VMn2F6 (P4_2/mnm), evaluated at temperature T = 300 K
functional: r2SCAN+U
lattice thermal conductivity within one 100 nm grain (a): 4.8 W/(m K)
lattice thermal conductivity within one 100 nm grain (b): 4.8 W/(m K)
lattice thermal conductivity within one 100 nm grain (c): 6.7 W/(m K)